Calculated properties

crystal	symmetry	case	functional	remark	surface energy σ [J m⁻²]	observed
tetragonal silicon disulfide	-	(110) face, 10.0 Å thick layer	DFT-PBE	-	0.6	-
BiSbSTe2	C2/m	(010) surface, 4.2 Å film	DFT (LDA)	doubtful: it includes the strain energy of another functional's geometry	0.3	-
hcp Pb	P63/mmc	(10-10) surface, 9.0 Å film	MEAM (force field)	doubtful	0.3	Pb (fcc, Fm-3m): mean surface energy 0.61 J/m² (best value, extrapolated to 0 K)
HfWO4	Cmmm	(010) face, 10.4 Å thick layer	PET-OMAD-S (machine-learned potential)	-	1.1	-
WGeSi	I4mm	(110) face, 4.6 Å thick layer	DFT-PBE	-	1.9	-
CsCl-type LaZn	Pm-3m	(110) face, 10.6 Å thick layer	PBE+D4	doubtful: it includes the strain energy of another functional's geometry	0.9	-
ordered Na0.5Li2.5P	P3m1	(11-20) face, 4.3 Å thick layer	DFT-PBEsol	-	0.5	-
InGaS3	Cm	(010) face, 5.8 Å thick layer	PBE+D3(BJ)	doubtful: it includes the strain energy of another functional's geometry	0.6	-
ordered Hf0.5Ti0.5O2	P21/m	(010) face, 5.8 Å thick layer	DFT-PBE	doubtful: it includes the strain energy of another functional's geometry	0.4	-
CdGeN2	P3m1	(11-20) surface, 4.9 Å film	PET-OMat-S (machine-learned potential)	-	0.7	-
Sr2ScVO6	I4/m	(100) surface, 11.1 Å film	SevenNet-l3i5 (machine-learned potential)	-	0.8	-
Cu	Fm-3m	(311) surface, 7.5 Å film	DFT (r2SCAN)	doubtful: it includes the strain energy of another functional's geometry	1.9	Cu (Fm-3m): mean surface energy 1.725 J/m² (crystal-vapor)
InAlBAs3	P3m1	(11-20) face, 7.9 Å thick layer	MACE-MPA-0 (machine-learned potential)	-	0.2	-
palladium	-	(111) face, 6.8 Å thick layer	DFT (r2SCAN)	-	1.5	Pd (fcc, Fm-3m): mean surface energy 2.1 J/m²
VPtSi	F-43m	(110) surface, 8.1 Å film	DFT-PBEsol	-	1.9	-
Au5CuSn6	P-3m1	(10-10) face, 7.5 Å thick layer	vdW-DF-C09	doubtful: it includes the strain energy of another functional's geometry	1.1	-
ZnAl3C3	R3m	(11-20) face, 5.1 Å thick layer	PET-OMAD-S (machine-learned potential)	-	1.8	-
rock salt lanthanum monotelluride	Fm-3m	(110) face, 11.3 Å thick layer	rVV10	doubtful: it includes the strain energy of another functional's geometry	0.9	-
iridium dioxide	Pa-3	(110) face, 6.9 Å thick layer	DFT (r2SCAN)	doubtful: it includes the strain energy of another functional's geometry	2.3	-
alpha′-Ag3In	Pm-3m	(111) face, 12.2 Å thick layer	r²SCAN+SOC	doubtful: it includes the strain energy of another functional's geometry	0.7	-
InGa2N3	Cmc21	(100) surface, 5.0 Å film	DFT-PBEsol	-	1.8	-
TiCd	P4/nmm	(100) surface, 5.7 Å film	DFT (r2SCAN)	doubtful: it includes the strain energy of another functional's geometry	1.4	-
NiCu	P-6m2	(11-20) face, 4.9 Å thick layer	PET-OMat-S (machine-learned potential)	-	2.1	-
Ta2ZrN3	P-62m	(10-10) face, 18.3 Å thick layer	optB88-vdW	doubtful: it includes the strain energy of another functional's geometry	3.1	-
NiAg3	Pm-3m	(111) face, 4.5 Å thick layer	DFT-PBE	doubtful: it includes the strain energy of another functional's geometry	0.9	-
Zr2N	P42/mnm	(001) face, 8.2 Å thick layer	DFT (LDA)	doubtful: it includes the strain energy of another functional's geometry	2.7	-
AgPAsI	Pmm2	(110) surface, 11.0 Å film	DFT (LDA)	doubtful: it includes the strain energy of another functional's geometry	0.0	-
chalcopyrite copper gallium selenide	I-42d	(110) face, 7.9 Å thick layer	MS2	doubtful: it includes the strain energy of another functional's geometry	0.4	-
ordered CuIn0.5Al1.5	Fmm2	(110) face, 8.8 Å thick layer	PW91	doubtful: it includes the strain energy of another functional's geometry	0.9	-
SnCSi6	R3m	(11-20) surface, 7.5 Å film	DFT-PBE	-	0.8	-
NiFe	P2/m	(001) face, 14.4 Å thick layer	DFT-PBE	-	2.0	-
VZn3	Pm-3m	(111) face, 8.7 Å thick layer	LDA (VWN)	doubtful: it includes the strain energy of another functional's geometry	2.1	-